1. gas-phase dissociative ionization e⁻ + c-C4H7F → C4H6F⁺ (SMILES F[C]1CCC1) + H + 2 e⁻, parent molecule: fluorocyclobutane: B2GP-PLYP-D3(BJ)//ωB97X-D3(BJ) (remark: this method's mean absolute error is over its lab check's limit) thermochemical reaction threshold ΔE(0 K) 11.19 eV
2. amorphous 10:1:1 indium-gallium-zinc oxide, In atom (bonded to 5 O at 2.06 to 2.21 Å) (the 3rd highest in coupling of 3 such), pristine structure from quench run 1: r²SCAN with semicore states (remark: such values missed their lab check, which had only other elements; a learned potential made the glass) ¹¹⁵In NMR quadrupolar coupling parameter C_Q -305 MHz
3. Ru$_{2}$Al$_{3}$ (I4/mmm, #139), nitrogen hopping between interstitial positions, highest-D direction, (001) in-plane: r²SCAN+rVV10 + harmonic transition-state theory on rescaled r²SCAN geometries and vibrations (remark: not checked against measurements; reaching this path from the most stable site may cost more) log₁₀ D (D in m²/s) at 100 °C -25.3, log₁₀ D (D in m²/s) at 400 °C -16.8, log₁₀ D (D in m²/s) at 800 °C -12.8, Arrhenius activation energy E$_{a}$ of diffusion at 400 °C 1.41 eV, log10 of the diffusion pre-exponential factor D$_{0}$ (m²/s) at 400 °C -6.2
4. antiparallel bilayer of CdI2-type ZnCl2 on H-MoTe2 in AbA CbA stacking, atomic planes listed from the bottom, A/B/C for anions, layers strained to share one in-plane unit cell: HSE06-D3(BJ) on r²SCAN+rVV10 geometries (remark: not checked against measurements; sensitive to the layer spacing, which this method didn't relax) ΔE relative to AbA BaC stacking 8.22 meV per unit cell
5. gallium(III) nitride (GaN), gallium monovacancy, N↑ − N↓ equivalent to 2 μB at q = -1 and 1 μB at q = -2: HISS total mass-weighted distortion ΔQ (-1/-2) 1.74 amu^½ Å, peak atomic displacement for the -1/-2 charge-state pair 0.11 angstrom
6. reaction GeHF$_{2}$(g) + e⁻ → GeF$_{2}$⁺(g) + H(g) + 2e⁻: ωB97M-V//ωB97X-D3(BJ) (remark: not checked against measurements) thermochemical reaction threshold ΔE(0 K) 12.47 eV
7. GeH(SiH$_{3}$)F-SiH$_{3}$ in an aqueous medium, reactant, before attack at the bond written as a dash: B3LYP-D4/C-PCM d(Ge–Si) for the bond to the leaving group 2.400 angstrom
8. bare RuAl (110) substrate, C atom (in C5MoO5; bonded to O and Mo, and to 2 Ru of the surface; one of 2 alike) of reacted Mo(CO)6 (split into C5MoO5 (on Al and Ru) and CO (on Al and Ru)), surface coverage 1.00 nm⁻²: RPBE ΔSCF on r²SCAN+rVV10 geometries (remark: its lab check passed, but had no case like this; other products may be lower) C 1s core-level binding energy relative to E$_{F}$ (calibrated against one experimental peak) 285.22 eV